| Compound | System | Method | Remark | ΔBE(Al 2p3/2) vs. Al bonded to O and 2 C in AlMe2(OiPr) gas [eV] |
|---|---|---|---|---|
| amorphous InGaZnO₄ with a surface OH density of 6.9 nm⁻² | Al atom (in C3H7AlO; bonded to O, and to 3 O of the surface) of the adsorbed product of the step O-H* + O-AlMe(OiPr)* → (O)2Al(OiPr)* + CH4 (earlier: AlMe2(OiPr) monomer binds at O-H and loses Me as CH4), areal coverage of 0.86 per square nanometer | PBEsol ΔSCF on r²SCAN+rVV10 geometries | not checked against measurements; one small patch, and a learned potential made the glass; the surface is metastable, as it has a lower form; the product may have lower forms | -0.58 |